Simulation summary

When an Al atom (bonded to 3 Cl, and to 3 O of the surface) of intact adsorbed AlCl3 on bare α-Al2O3 (0001) substrate (surface coverage 0.73 nm⁻²) is calculated with PBEsol ΔSCF on r2SCAN+rVV10 geometries (remark: not checked against measurements), the core-level Al 2p3/2 binding-energy shift (relative to Al bonded to 3 Cl in gaseous AlCl3) is -2.03 eV.